Compound	Space group	Case	Method	Remark	Result
GaSb (F-43m) with Tl replacing 3.12% of the Ga atoms (5.5×10²⁰ cm⁻³)	-	neutral dopant repeated periodically, cell clamped at the dopant-free r2SCAN+rVV10 lattice, SO coupling ignored	TASK on r2SCAN geometries	not checked against measurements	CB group velocity divided by that of the pristine host, corrected for supercell folding and taken at the level one electron per impurity atom would reach 1; retained spectral weight (unfolded conduction band, at the level for 1 electron/dopant) 97 %; fraction of conduction-band weight on thallium at the level one electron per dopant would fill to 2.9 %; host CB weight on the substitution site before doping (at EF for one electron per dopant) 1.5 %
an O vacancy with added N near the interface of HfO2/SiO2 on Si(001)	-	0.1 Å into the amorphous SiO2 from interface 1, the upper (001) face of Si against SiO2	HISS	one site in one model; not checked against measurements	energy of the passivation reaction with respect to free N2 molecules, for a Fermi level at the center of the Si bandgap (negative values exothermic) -0.43 eV; reaction energy ΔE of defect + NH3 → passivated defect + 3/2 H2 (Fermi level at Si midgap, negative when exothermic) 0.80 eV
initially clean Al(111) with 29.0 H atoms added per nm²	-	recoil ejection of Al from the surface, kick along the outward normal to the Al atom, which has 6 Al-H and 1 Al-Al bonds to the surface and lies 1.93 Å below the highest atom, 0.83 nm² cell at 0 K	r2SCAN molecular dynamics	this method missed its lab check on differences between elements' cohesive energies; it passes close to another atom	threshold recoil energy at which the Al leaves as AlH3 6.23 eV
the reaction W(CH3)Br4* → WBr4* + CH3* on W(110)	-	-	harmonic transition-state theory on r2SCAN+rVV10//rev-vdW-DF2	the same calculation in rev-vdW-DF2 missed its lab check on barriers; the saddle has no imaginary mode on a rigid slab; further bonds break past the saddle	decadic logarithm of the forward rate coefficient in s⁻¹ at 200 °C 12.5; decadic logarithm of the forward rate coefficient in s⁻¹ at 300 °C 12.4; decadic logarithm of the forward rate coefficient in s⁻¹ at 400 °C 12.4
Cu-for-Ni substitution at the (101) twin boundary of MnP-structure NiSi	-	solute concentration per unit boundary area: 0.99 nm⁻²	LAK + Landauer transport	the same calculation in r2SCAN missed its lab check on pure metals' clean boundaries; a lower structure may exist; may not be converged	solute-induced increase in specific grain boundary resistance -0.37 fΩ m²; areal resistance 1.39 fΩ m²; average electron reflection coefficient 46.1 %; Landauer conductance per unit area 0.3330 ×10¹⁵ S/m²
non-crystalline Ga-Zn oxide of metal composition Ga:Zn = 2:1	-	Ga atom (neighbours O at 1.81, 1.86 and 1.86 Å; H at 1.69 Å; nearest metal Ga at 3.01 Å; 1.69 Å from the defect) at an O vacancy holding one H (charge +1; as H on metal; the missing O was bonded to 3 Ga; nearest metals Ga at 1.8 Å, Ga at 1.9 Å, Ga at 2.8 Å, Ga at 3.5 Å and Ga at 3.7 Å)	LAK on r2SCAN geometries	such values missed their lab check; a learned potential made the glass; includes a lasting rearrangement of the glass	⁷¹Ga quadrupole coupling C_Q (eQV_zz/h) -13.3 MHz; electric field gradient asymmetry parameter 0.24
monoclinic HfO2(-111) bearing 2.3 terminal OH and 2.3 bridging OH per nm² (hydroxylated)	-	reaction O-SiH(NMe2)2* + H2O → O-SiH(NMe2)(OH)* + HNMe2 (co-reactant's ligand exchange; following O-H* + SiH(NMe2)3 → O-SiH(NMe2)2* + HNMe2; the grafted Si is bonded to one O of the surface), periodic cell with a 1.31 nm² cross section	RPBE//r2SCAN+rVV10	not checked against measurements; the by-product is still bonded	energy of reaction with all products still adsorbed, relative to the isolated reactants 0.12 eV
a free-standing (001) film of 6 cation layers cut from antipolar orthorhombic (Pbca) HfO2	-	indexed on a 10.0 × 5.2 × 5.0 Å cell, bare, doped with 2 Gd for Hf and 1 O vacancy per 52 Å² cell, dopants in the second cation layer	LDA on r2SCAN+rVV10 geometries	not checked against measurements; includes a move of the O vacancy to the surface	doping reaction energy (reactant: bixbyite Gd2O3, by-product: monoclinic HfO2) -0.072 eV per Gd; change in the vacuum level difference across the slab relative to the undoped slab (surface closer to the dopants minus surface farther away) 0.02 eV
Si	-	Si self-interstitial, net magnetization 1 μB (q = +1), 0 μB (q = 0), metastable geometry for q = 0	HISS	one charge is never the lowest (negative U)	mass-weighted atomic displacement between the relaxed +1 and 0 charge states 3.65 amu^½ Å; max. atomic displacement, +1/0 0.64 angstrom
AlCl2(H2O)-NH2 AlN cluster at the second transition state of aqueous H2O2 oxidation of its Al-N bond	-	3 further explicit waters, etchant at 1 mol/L, multistep oxidation; at this point: N-O forms, Al-N breaks, O-O breaks and 2 H transfers	B3LYP-D4/C-PCM	-	Al(central)–N(leaving) bond length 2.564 angstrom; unsigned wavenumber of the imaginary mode 491 cm-1
hydroxyl-covered anatase TiO2(001) with a terminal OH density of 4.7 × 10¹⁴ cm⁻²	-	Ti atom (in F3Ti; bonded to 3 F, and to 2 O of the surface) of the adsorbed product of the step O-H* + TiF4 → O-TiF3* + HF, at a coverage of 0.78/nm²	r2SCAN ΔSCF on r2SCAN+rVV10 geometries	its lab check passed, but had no case like this; the real surface's full reconstruction is left out; the product may have lower forms; less sure for a transition metal in a compound	initial-state term of ΔEB(Ti 2p3/2) relative to the substrate line -0.49 eV
non-crystalline In-Zn oxide of metal composition In:Zn = 1:3	-	Zn atom (with a share of the trapped electrons; neighbours O at 1.92 and 1.94 Å; nearest metal Zn at 2.39 Å; 1.74 Å from the defect) at an O vacancy with one H 3.9 Å away (charge -1; as H on metal; the missing O was bonded to 1 In and 3 Zn; the metals nearest to the vacant site are Zn at 1.5 Å, Zn at 1.7 Å, Zn at 1.8 Å, Zn at 2.6 Å and Zn at 2.9 Å)	r²SCAN	such values missed their lab check; a learned potential made the glass; metals trap two of the electrons, and in HSE06 such forms are almost never as stable as charge +1	⁶⁷Zn quadrupole coupling C_Q (eQV_zz/h) 44.2 MHz; electric field gradient asymmetry parameter 0.23
SiH3 adsorbed on Ru(0001) precovered with 5.9 Cl per nm²	-	1.02 nm² cell	optB88-vdW//rev-vdW-DF2	the same calculation in rev-vdW-DF2 missed its lab check on clean surfaces	ΔE_form (ref. SiH4(g) and H2(g)) -1.61 eV; E_ads − E_ads(clean surface), positive if weaker 0.76 eV
TaP	I41md	(100) surface, NbAs-type structure, 16.6 Å slab, relaxed in the 1×1 cell, a cut that shares one atomic plane's atoms between the two sides, with Ta and P outermost on both sides, on one of the slab's two faces, for the outermost P atom	r²SCAN	r2SCAN probably overstates the clean faces' magnetism; the clean faces are a reconstruction, which may need heat to form	d_min(P–Ta), lower of 2 distinct values 2.431 angstrom; d_min(P–Ta), higher of 2 distinct values 2.517 angstrom
polar o-Hf0.5Zr0.5O2 co-doped with cation-site Al (6.25%) and anion-site F (3.12%)	-	zero external stress, one special quasi-random Hf15Zr15Al2O62F2 cell, domain-wall-free switching with interchange of the spacer and polar layers	r2SCAN+rVV10	another path to the same state is lower	volume per cation site at the transition state 35.18 Å^3; calculated energy gap (at the transition state) 5.0 eV
perovskite SrZrO3 with 1 Ge for Zr in 8 formula units	-	stress-free, space group P-1	HSE06 on r2SCAN+rVV10 geometries	not checked against measurements	calculated energy gap 5.4 eV
C vacancy near the SiO2/SiC (4H) interface on the polar faces, structure model 3	-	SiO2/4H-SiC(000-1) (C face) interface 2, site in the 4H-SiC 3.2 Å from the interface, 4 Si neighbours	r²SCAN	one site in one model; a nearby site is lower; a lower state of another sort isn't counted; includes a wider rearrangement of the stack; the carrier is trapped on other atoms nearby; involves a charge that breaks a bond of the interface's own; the same calculation in HSE06 missed its lab check	effective electron correlation energy, U_eff, of the defect in charge state 0 1.39 eV
α-cristobalite SiO2(101) slab with 4.9 single Si–OH groups per square nanometer of surface	-	reaction O-H* + BEt3 → O-BEt2* + C2H6 (first ligand exchange), periodic cell with a 1.63 nm² cross section	transition-state theory on HSE06-D3(BJ)//r2SCAN+rVV10 with a ωB97M-V cluster correction	r2SCAN+rVV10 missed its lab check on barriers	common logarithm of the rate coefficient in s⁻¹ for reaction from the adsorbed state at T = 100 °C -1.6; common logarithm of the rate coefficient in s⁻¹ for reaction from the adsorbed state at T = 200 °C 1.2; common logarithm of the rate coefficient in s⁻¹ for reaction from the adsorbed state at T = 300 °C 3.1; common logarithm of the rate coefficient in s⁻¹ for reaction from the adsorbed state at T = 400 °C 4.4
AsGa	-	Co at an interstitial site, charge +1, spin 1, about Td symmetry, nucleus: Ga with 4 As at 2.45 to 2.46 Å, 8.39 Å from the atom with the most spin, mean of 24 alike	PBEsol on HSE06 geometries	the isotropic part lacks core polarization	⁶⁹Ga isotropic hyperfine coupling 1.58 MHz; ⁶⁹Ga anisotropic hyperfine parameter b (A∥ = a + 2b) 0.16 MHz
otherwise clean AlAs(110) surface	-	reaction Al(CH3)2* → AlCH3* + CH3(g) (desorption of a radical) at a surface As atom, 1.36 nm² slab cell	r2SCAN+rVV10	not checked against measurements	energy change on desorption 2.97 eV
Ti	P63/mmc	free-standing 1.11 nm thick (10-11) film, 10 atomic layers, both faces Ti-terminated and cut 0.37 Å above the next layer, 300 K, current along [11-2-3]	RPBE on rescaled r2SCAN geometries	not checked against measurements; functionals differ widely on its moments	Sharvin conductance per unit width 3.77 G₀/nm; ballistic electrical conductance divided by cross-section area 0.259 ×10¹⁵ S/m²; area-normalized ballistic conductance relative to bulk 0.387; conductivity normalised by its bulk value at the same constant τ 0.139; proportion of the ballistic conductance G_bal in the spin channel with the higher transmission 50 %
monoclinic (P21/c) HfO2 with Sr on 3.12% of the cation sites and Nb on 6.25% of the cation sites	-	stress-free, one quasi-random Hf29Nb2SrO64 cell	r2SCAN+rVV10	-	monoclinic cell angle 99.1 degrees; crystal volume per cation-sublattice site 34.37 Å^3
regular Al-O bond near the interface of Al2O3 on 4H-SiC(0001)	-	1.3 Å into the amorphous Al2O3 from interface 1, the Si face, (0001), of 4H-SiC against Al2O3, total charge 0, reaction: among the atoms of Al-O + HF, a step that breaks O-H and forms O-H	r²SCAN	one path at one site in one model; a more direct path may be much lower; only H's modes are counted; not checked against measurements	zero-point energy contribution to the forward reaction barrier for hydrogen (¹H) -0.088 eV; ZPE(TS) − ZPE(initial state), D isotope -0.062 eV; zero-point correction to the reverse barrier with hydrogen -0.087 eV; ΔZPE of the reverse barrier with deuterium -0.061 eV; reaction ZPE change, products minus reactants, with ¹H -0.002 eV; zero-point energy contribution to ΔE of reaction, with deuterium -0.001 eV
GaN(0001) with three F for every four top Ga atoms	-	etch step *GaF + *N + HF(g) + H2O(g) → *GaF-F + *N-H + H2O(g), where F is shared with Ga (HF splitting its H-F bond over GaF and N, with H2O as the proton's relay), 1.05 nm² cell, N site starting with 1.95, 1.97, 1.98 and 1.99 Å bonds to Ga	ωB97M-V//r2SCAN+rVV10	not checked against measurements; a barrierless path may exist; a higher saddle may lie on the way; a lower path may exist; other bonds change too; the barrier may be largely the molecule's release from another site; the polar slab has an unscreened field; the product isn't quite the equation's; the saddle covers only a later part of the step; the saddle covers only part of the step	activation energy of the reverse reaction, measured from the adsorbed products 1.43 eV
the aqueous equilibrium [Pb(H2PO4)(H2O)4]⁺ + H2PO4⁻ ⇌ [Pb(H2PO4)2(H2O)3] + H2O	-	ligand, in any protonation state: phosphate	r2SCAN-D4/SMD//B3LYP-D4 with 12 explicit outer waters	the same calculation in ωB97M-V/SMD missed its lab check; the method's mean absolute error on like measurements is 2.9 log units	base-10 logarithm of the binding constant K at 25 °C 1.9
non-crystalline In-Zn oxide of metal composition In:Zn = 5:1	-	O atom (bonded to 4 In; 3.97 Å from the defect) at interstitial H (charge +1; as a hydroxyl; nearest metals In at 2.6 Å, In at 2.6 Å, In at 2.6 Å, In at 2.8 Å and In at 3.4 Å)	LAK on r2SCAN geometries	such values missed their lab check; a learned potential made the glass	¹⁷O quadrupolar coupling constant C_Q 1.37 MHz
InP	-	Bi atom occupying an In lattice site, μ_tot(q = +1) = 1 μB, μ_tot(q = 0) = 0 μB	HSE06	-	donor level (+/0) above Ev 0.75 eV; donor ionization energy (+/0) 0.60 eV
MoO2Cl2 on a bare zinc-blende-phase ZnS(110) slab	-	adsorbed without dissociation, 0.82/nm²	ωB97M-V//r2SCAN+rVV10	the same calculation in r2SCAN+rVV10 missed its lab check	E_ads (negative for stable adsorption) -1.09 eV
a free-standing (-111) film of 6 cation layers cut from monoclinic (P21/c) Hf0.5Zr0.5O2	-	Hf and Zr in alternate planes, with 2 H2O taken up on each face per 44 Å² cell	r2SCAN+rVV10	not checked against measurements	E − E_ref (ref.: bulk monoclinic P21/c with isolated H2O at 0 K) 76.8 meV per cation
initially bare cubic TaN(100), after adsorbing 5.2 H per nm²	-	reaction H(g) → H(surface), 0.77 nm² cell	RPBE//r2SCAN+rVV10	not checked against measurements; r2SCAN+rVV10's magnetism here may be an artefact; the slab may be too thin; the starting surface has a lower form	mean ΔE_rxn from zero up to this coverage -2.48 eV
a-InGaZnO4 obtained at a quenching rate of 3 K ps⁻¹	-	O atom (bonded to 2 In, 1 Ga and 1 Zn; 3.45 Å from the defect) at an O vacancy (charge +2; the missing O was bonded to 2 In and 1 Ga; nearest metals In at 2.0 Å, Ga at 2.1 Å, Ga at 2.5 Å, In at 2.7 Å and Ga at 3.3 Å)	LAK on r2SCAN geometries	such values missed their lab check; a learned potential made the glass	¹⁷O quadrupolar coupling constant C_Q -1.74 MHz
Si0.5Ge0.5(100) with 6.5 O atoms per nm² adsorbed onto its 2×1 phase of doubly H-occupied dimers (one H on each atom)	-	reaction H2O(g) → O(surface) + H2(g), lateral cell area of 1.23 nm²	rev-vdW-DF2//r2SCAN+rVV10	r2SCAN+rVV10 missed its lab check on metals; a rebuilt layer, which a real surface needn't reach; one random arrangement of the alloy	mean ΔE_rxn from zero up to this coverage -1.36 eV